Computed values

Within r²SCAN, the (11$\bar{2}$0) surface of In3 Ni1 Pd1 [P$\bar{3}$m1] (thickness t = 8.9 Å) is found to have a mean NN distance of 2.645 angstrom, a slab thickness between the outermost nuclei of 7.189 angstrom and a minimum atomic pair distance r$_{min}$ of 2.574 angstrom.
The (110) surface of Cu2 Fe1 Ni1 [P4mm] (thickness t = 3.5 Å) was studied in r²SCAN, where its mean NN distance equals 2.394 angstrom, its slab thickness between the outermost nuclei equals 1.750 angstrom and its minimum atomic pair distance r$_{min}$ equals 2.347 angstrom.
The (101) surface of Al2 Ba1 Te4 [P4/nbm] (thickness t = 5.2 Å) was studied in HSE, where its mean NN distance equals 2.741 angstrom, its slab thickness between the outermost nuclei equals 3.596 angstrom and its minimum atomic pair distance r$_{min}$ equals 2.585 angstrom.
Within GGA-PBEsol, the (100) surface of Sn3O4 [Pbam] (14.6 Å film) is found to have a mean NN distance of 2.109 angstrom, a slab thickness between the outermost nuclei of 12.92 angstrom and a minimum atomic pair distance r$_{min}$ of 2.046 angstrom.
Within r²SCAN, the (11-20) surface of Ga4AlPSb4 [R3m] (6.4 Å film) is found to have a mean NN distance of 2.557 angstrom, a slab thickness between the outermost nuclei of 4.888 angstrom and a minimum atomic pair distance r$_{min}$ of 2.318 angstrom.
Within GGA-PBEsol, the (110) surface of Se1 Sn1 Te1 [C2/m] (thickness t = 7.6 Å) is found to have a mean NN distance of 2.706 angstrom, a slab thickness between the outermost nuclei of 6.387 angstrom and a minimum atomic pair distance r$_{min}$ of 2.631 angstrom.
A film with its surfaces parallel to the (101) planes of Cu1 Ta1 (parent-cubic {221} orientation, thickness of about 10 Å, with replacement of the outermost copper by nickel) was studied in GGA-PBEsol, where its mean NN distance equals 2.567 angstrom, its thickness excluding van der Waals radii equals 9.342 angstrom and its distance from a substituent to the closest unsubstituted atom of the slab equals 2.466 angstrom.
Within HSE, the (010) surface of Be1 Se1 Te3 Zn3 [Cm] (thickness t = 8.3 Å) is found to have a mean NN distance of 2.432 angstrom, a slab thickness between the outermost nuclei of 7.166 angstrom and a minimum atomic pair distance r$_{min}$ of 2.147 angstrom.
The (110) surface of C1 O1 Ti4 [I4$_{1}$md] (thickness t = 7.4 Å) was studied in r²SCAN, where its mean NN distance equals 2.060 angstrom, its slab thickness between the outermost nuclei equals 6.349 angstrom and its minimum atomic pair distance r$_{min}$ equals 1.980 angstrom.
The (110) surface of beta-PtO2 [Pnnm] (9.5 Å film) was studied in r²SCAN, where its mean NN distance equals 1.996 angstrom, its slab thickness between the outermost nuclei equals 8.891 angstrom and its minimum atomic pair distance r$_{min}$ equals 1.986 angstrom.
Within GGA-PBEsol, a (100) film of Sc5HfN4 (about 13 Å thick (on the ordered crystal's own axes), with Bi for the outermost Sc) is found to have a mean NN distance of 2.223 angstrom, a thickness excluding van der Waals radii of 13.95 angstrom and a distance from a substituent to the closest unsubstituted atom of the slab of 2.139 angstrom.
The (100) surface of Ir2Co [C2/m] (9.3 Å film) was studied in r²SCAN, where its mean NN distance equals 2.530 angstrom, its slab thickness between the outermost nuclei equals 8.041 angstrom and its minimum atomic pair distance r$_{min}$ equals 2.504 angstrom.
The (010) surface of Mn1 Sb1 Ti1 [Pnma] (thickness t = 7.6 Å) was studied in r²SCAN (remark: doubtful), where its mean NN distance equals 2.693 angstrom, its slab thickness between the outermost nuclei equals 6.501 angstrom and its minimum atomic pair distance r$_{min}$ equals 2.627 angstrom.
The (110) surface of Be1 Sb2 Si1 [I$\bar{4}$2d] (thickness t = 6.1 Å) was studied in r²SCAN, where its mean NN distance equals 2.469 angstrom, its slab thickness between the outermost nuclei equals 4.700 angstrom and its minimum atomic pair distance r$_{min}$ equals 2.420 angstrom.
The (010) surface of Sr2ZnGa2 [C2/m] (9.4 Å film) was studied in GGA-PBEsol, where its mean NN distance equals 2.809 angstrom, its slab thickness between the outermost nuclei equals 7.265 angstrom and its minimum atomic pair distance r$_{min}$ equals 2.408 angstrom.
Within r²SCAN, the (110) surface of B1 Ti1 [Pnma] (thickness t = 5.4 Å) is found to have a mean NN distance of 1.983 angstrom, a slab thickness between the outermost nuclei of 4.823 angstrom and a minimum atomic pair distance r$_{min}$ of 1.711 angstrom.
Within GGA-PBEsol, a (010) film of Co2Ni3As2 (about 11 Å thick (on the ordered crystal's own axes), with Ru for the outermost Co) is found to have a mean NN distance of 2.301 angstrom, a thickness excluding van der Waals radii of 10.60 angstrom and a distance from a substituent to the closest unsubstituted atom of the slab of 2.389 angstrom.
The (100) surface of C4 Hf1 Nb2 V1 [I4/mmm] (thickness t = 8.9 Å) was studied in r²SCAN, where its mean NN distance equals 2.114 angstrom, its slab thickness between the outermost nuclei equals 6.813 angstrom and its minimum atomic pair distance r$_{min}$ equals 1.947 angstrom.
Within r²SCAN, the (10$\bar{1}$0) surface of Al3 Ca3 Ni1 Si2 [P$\bar{6}$2m] (thickness t = 11.8 Å) is found to have a mean NN distance of 2.706 angstrom, a slab thickness between the outermost nuclei of 11.03 angstrom and a minimum atomic pair distance r$_{min}$ of 2.621 angstrom.
The (10$\bar{1}$0) surface of Ga2 Ni3 Sc1 [P6$_{3}$/mmc] (thickness t = 10.5 Å) was studied in r²SCAN, where its mean NN distance equals 2.435 angstrom, its slab thickness between the outermost nuclei equals 9.290 angstrom and its minimum atomic pair distance r$_{min}$ equals 2.335 angstrom.
Within GGA-PBEsol, a film with its surfaces parallel to the (10$\bar{1}$0) planes of Mn1 Ni5 (approximately 7 Å in thickness, {11-20}-oriented in the parent hexagonal frame, cobalt in place of the outermost nickel) is found to have a mean NN distance of 2.384 angstrom, a thickness excluding van der Waals radii of 6.105 angstrom and a distance from a substituent to the closest unsubstituted atom of the slab of 2.356 angstrom.
The (110) surface of Fe1 Mn4 Ni4 Pt1 [P4mm] (thickness t = 8.2 Å) was studied in GGA-PBEsol, where its mean NN distance equals 2.430 angstrom, its slab thickness between the outermost nuclei equals 6.540 angstrom and its minimum atomic pair distance r$_{min}$ equals 2.356 angstrom.
The (100) surface of Mn2Zr2CGe2 [I4/mmm] (9.5 Å film) was studied in r²SCAN, where its mean NN distance equals 2.276 angstrom, its slab thickness between the outermost nuclei equals 8.233 angstrom and its minimum atomic pair distance r$_{min}$ equals 1.974 angstrom.
Within HSE, the (010) surface of ordered Ga$_{0.2}$Al$_{0.8}$P$_{0.8}$As$_{0.2}$ [Imm2] (thickness t = 9.7 Å) is found to have a mean NN distance of 2.348 angstrom, a slab thickness between the outermost nuclei of 8.155 angstrom and a minimum atomic pair distance r$_{min}$ of 2.319 angstrom.